DFT results

Q: What does DFT-r2SCAN give for orthorhombic LaN₄NbSr₂ (Pmn2₁, No. 31)?
A: The strontium phonon band centre is 143 1/cm, the lanthanum phonon band centre is 124 1/cm, the niobium phonon band centre is 256 1/cm and the nitrogen phonon band centre is 434 1/cm.

Q: What does r²SCAN+rVV10 give for trigonal Ni₃P₂Se₈ (P3̄m1, No. 164) (calculated at 600 K)?
A: The phonon frequency at 50% of cumulative κ_lat (grain size 100 nm) is 30 1/cm and the phonon frequency at 90% of cumulative κ_lat (grain size 100 nm) is 116 1/cm.